First-principles data

[r2SCAN+rVV10] polar orthorhombic (Pca21) Hf0.5Zr0.5O2 with Ba on 6.25% of the cation sites and compensating vacancies on 3.12% of the O sites, stress-free, one quasi-random Hf15Zr15Ba2O62 cell, single domain, axis 1 the long one and 3 along the polarization as counted from fluorite (remark: not checked against measurements): piezoelectric coefficient e33 = -1.57 C/m², piezoelectric coefficient e31 = -1.54 C/m², piezoelectric coefficient e32 = -2.00 C/m², piezoelectric coefficient e15 = -0.30 C/m², piezoelectric coefficient e24 = 0.50 C/m²
[r2SCAN] RuAl (Pm-3m), free-standing 1.9 nm thick (110) film, 9 atomic layers, with 7.9 H atoms/nm² adsorbed in an ordered layer on the top face, 300 K, current along [001] (remark: not checked against measurements; a slightly lower magnetic state may exist; for the clean film: magnetic here, unlike the bulk, perhaps spuriously; for the clean film: functionals differ widely on its moments): ballistic conductance normalised by that of the bare film for the same transport direction = 0.953
[RPBE on rescaled r2SCAN geometries] PtAl (P2_13, No. 198), freestanding 2.19-nm-thick (100)-oriented thin film, 18 atomic layers, both faces Al/Pt-terminated and cut 0.92 Å above the next Al/Pt layer, 300 K, current along the less conductive in-plane <100> axis (remark: not checked against measurements): conductance per unit width in the ballistic limit = 5.69 G₀/nm, specific ballistic conductance Gb/A = 0.198 ×10¹⁵ S/m², specific ballistic conductance (G/A) divided by its bulk value = 0.855, bulk-normalized conductivity (CRTA, same τ as bulk) = 0.809
[ωB97M-V/SMD//B3LYP-D4 with no outer waters] the aqueous equilibrium [Mg(H2O)6]²⁺ + Cl⁻ ⇌ [MgCl(H2O)5]⁺ + H2O (remark: this method missed its lab check; the method's mean absolute error on like measurements is 8.1 log units): common logarithm of the equilibrium binding constant at 25 °C = 4.7, standard molar Gibbs energy of reaction at 25 °C = -26.9 kJ/mol
[transition-state theory on rev-vdW-DF2//r2SCAN+rVV10] clean (0001) surface of ruthenium, reaction MoO2Cl2 → MoO2Cl* + Cl* at a full inhibitor layer of acetic acid (bound by AcOH → C2H3O2* + ½ H2; 7.6 per nm²), less one molecule per cell,, 1.57 nm² cell, gas at 10 Pa (remark: not checked against measurements; from a constrained structure, not a true saddle; the adsorbed precursor is ionized, so this holds only at about one per cell; the product can fall back, so it assumes a further step that takes 1 s; the top may be a constrained point on the way into the layer; with estimated vibrations): log₁₀ of the net reaction rate per surface site (s⁻¹) at 250 °C, side reactions ignored = -11.1, log₁₀ of the net reaction rate per surface site (s⁻¹) at 400 °C, side reactions ignored = -11.7, log₁₀ of the net reaction rate per surface site (s⁻¹) at 550 °C, side reactions ignored = -12.0
[r2SCAN-D4//ωB97X-D3(BJ)] gas-phase dissociative ionization e⁻ + Sn(OMe)3 → Sn(OMe)2 + OCH3⁺ (rearranged) + 2 e⁻ (remark: not checked against measurements): 0 K thermochemical limit for the reaction = 8.67 eV
[PBEsol on HSE06 geometries] HfZrO4 (Pc), Cu on Hf's site, polar orthorhombic phase, Hf and Zr in alternate (001) planes, charge +1, spin 2, about C1 symmetry (remark: this charge is never the stable one; a lower, rearranged state exists; not a gapped ground state in this method): total spin population on the Cu atoms = 0.90 electrons, total spin population on the Hf atoms = -0.02 electrons, total spin population on the O atoms = 3.13 electrons, total spin population on the Zr atoms = -0.02 electrons
[optB86b-vdW on r2SCAN geometries] Ti2AlN (P6_3/mmc, No. 194), Cu diffusion by exchange with a vacancy, on Al's site, paired with a vacancy of Al (remark: not checked against measurements; activation energies built on it missed their lab check): in-plane migration barrier, (001) plane = 0.75 eV, highest transition-state energy among the impurity hops, referenced to the ground-state impurity–vacancy complex = 0.65 eV
[PBEsol + Landauer transport] fcc Cu(111) / Sc-terminated CrB-type ScSi(010) junction, listed from the bottom up, matched at 16:6 surface cells, strained by up to 0.9%, each crystal's close-packed rows turned from the last one's by 5° (remark: the same calculation in r2SCAN missed its lab check on sharp joins of pure metals; an idealized interface): Sharvin-corrected specific resistance = 2.88 fΩ m², mean electron reflectance for upward incidence from the lower Cu = 81.6 %, average electron reflection probability on incidence from the upper ScSi = 37.0 %, G/A (Landauer) = 0.2056 ×10¹⁵ S/m²
[transition-state theory on r2SCAN+rVV10] bare W(110), reaction [CHO2]* + HfCp(NMe2)3 → NMe2* + [CHO2]Hf(C5H5)(NMe2)2* (HfCp(NMe2)3 = (cyclopentadienyl)tris(dimethylamido)hafnium) at a full inhibitor layer of HCOOH (bound by HCOOH → CHO2* + ½ H2; 7.4 per nm²), 1.48 nm² cell, gas at 10 Pa (remark: not checked against measurements; from a constrained structure, not a true saddle; the final products' energy is unknown; with estimated vibrations): log₁₀ of the net reaction rate per surface site (s⁻¹) at 150 °C, side reactions ignored = -58.7, log₁₀ of the net reaction rate per surface site (s⁻¹) at 250 °C, side reactions ignored = -48.8, log₁₀ of the net reaction rate per surface site (s⁻¹) at 350 °C, side reactions ignored = -42.1
[harmonic transition-state theory on RPBE//rev-vdW-DF2] the reaction Al(N(CH3)2)2* + Ti(CH3)Cl3* → Al(N(CH3)2)2Cl* + Ti(CH3)Cl2* on Al-terminated γ-TiAl(110) (remark: close to its periodic image, so may depend on the cell's size; a lower minimum lies just before the saddle): log10 of the site-normalized forward rate constant in s⁻¹ at unit coverages, 200 °C = 5.5, log10 of the site-normalized forward rate constant in s⁻¹ at unit coverages, 300 °C = 6.8, log10 of the site-normalized forward rate constant in s⁻¹ at unit coverages, 400 °C = 7.8
[RPBE on r2SCAN geometries] Na atom occupying an Ti site in amorphous TiN, mean over sites (remark: not checked against measurements; a learned potential made the glass; sites were chosen for an easy hop of the host's atom): jump barrier into an adjacent titanium vacancy = 0.37 eV
[r2SCAN + a Boltzmann size-effect model] TiAl3-type TaNi3, (100) top surface, current along [010], single crystal with fully diffuse surfaces (remark: not checked against measurements; its bulk resistivity comes from a calculation that missed its lab check): thin-film resistivity at 295 K and 5 nm thickness = 15.2 uOhm cm, thin-film resistivity at 295 K and 10 nm thickness = 12.3 uOhm cm, thin-film resistivity at 295 K and 20 nm thickness = 10.6 uOhm cm
[PBE0-D3(BJ)] gaseous Ta(nPr)F4: interatomic distance between the central tantalum atom and the carbon atom of the ligand = 2.124 Å, shortest Ta-F bond length (center to ligand) = 1.853 Å, max. Ta-F bond length (central atom to ligand) = 1.878 Å, IAO atomic charge at the Ta centre = 2.08 e, central-atom Ta charge from Bader charge analysis = 3.01 e
[rev-vdW-DF2] Ti(HCl)(NH)Cl2 adsorbed on N/Ti-terminated TiN(100) (remark: some starts fell apart, so it may be short-lived): Ti–N bond length in the adsorbate = 1.80 Å, N–H bond length in the adsorbate = 1.02 Å
[r2SCAN+rVV10] clean surface of amorphous HfO2, etch step *OH + *OH → *O + H2O(g) (H2O forming from OH and a neighbouring OH; once the site has reacted with 2 HF), 1.19 nm² cell (remark: not checked against measurements; a better way to the gas may need less; one patch of a glass that a learned potential made; the initial surface may have a lower form): overall barrier including desorption (largest rise from any state to a later one) = 2.17 eV
[ωB97M-V/C-PCM//B3LYP-D4] reaction of H2O2 with Si(OSiH3)F2–OSiH3 (model compound for SiO2) in water that cleaves the Si–O linkage but not the reagent's O–O bond, 3 further explicit waters, etchant at 1 mol/L, associative path (remark: this method missed its lab check): Δ‡G at 25 °C (greatest increase from the reactants or any preceding local minimum) = 75.5 kJ/mol, log10 of the pseudo-first-order Eyring rate constant per bond in s⁻¹ at 25 °C and 1 mol/L etchant = -0.4
[ωB97M-V//ωB97X-D3(BJ)] gaseous NiCl(OH)⁺, quartet, cation of: chloro(hydroxo)nickel (remark: the doublet is spin-contaminated, so the true gap may differ much): ΔEel(quartet → doublet) = 0.19 eV
[r2SCAN+rVV10] a shorted capacitor of wurtzite AlN (0001) between NbN(110) electrodes, 8 cation planes thick, rock-salt NbN strained to fit the film, abrupt single-domain model (remark: not checked against measurements): Pz(film center)/Pz(bulk) = 98 %
[PBE0-D3(BJ)//ωB97X-D3(BJ)] gas-phase dissociative ionization e⁻ + CoCl2(SMe2) → CoCl2 + Me2S⁺ + 2 e⁻ (remark: not checked against measurements): 0 K thermochemical limit for the reaction = 9.50 eV
[r2SCAN+rVV10] Cl2 on Si-CH3-terminated α-cristobalite SiO2(101) (4.9 Si-CH3 per nm²), coverage 0.61 per nm², intact (remark: at best metastable, as a reacted form is lower in r2SCAN+rVV10): net Bader charge of the adsorbate = -0.03 e, vacuum energy level shift on adsorption = 0.11 eV
[r2SCAN] amorphous indium gallium oxide with an atomic In:Ga ratio of 1:5, O atom (bonded to 1 In and 2 Ga; 1.69 Å from the defect) at interstitial H (charge +1; as a hydroxyl; nearest metals Ga at 2.4 Å, Ga at 2.5 Å, In at 2.5 Å, Ga at 2.8 Å and Ga at 2.9 Å) (remark: not checked against measurements; a learned potential made the glass; without the cell's charged background, about 0.2 eV higher per unit of positive charge; with the core hole its sign may differ): initial-state O 1s core-level binding energy shift relative to the O average in the defect-free film = 0.48 eV, initial-state O 1s core-level shift (CLS) from the same atom's binding energy in the pristine structure = 0.36 eV
[r2SCAN on r2SCAN+rVV10 geometries] amorphous SiN:H network in which H makes up 20% of the atoms (Si44N62H26 cell), reaction Si-N + H2 → Si-H + H-N of one molecule with one Si-N bond, at one 1.71 Å bond picked as typical, with the attacked Si bonded to 4 N, and the leaving N to 3 Si at angles of 117° and 126° to the bond (remark: the same calculation in r2SCAN+rVV10 missed its lab check on reaction energies; the glass is a bond-switching model; the attacked bond doesn't fully break): energy of reaction from the separated gas molecule and glass, negative when energetically favored = 2.11 eV
[RPBE//rev-vdW-DF2] CH2C(CH)CH2(a) → CH2C(C)CH2(a) + H(a) on the Mo(111) facet: forward activation barrier from the adsorbed reactant = 0.47 eV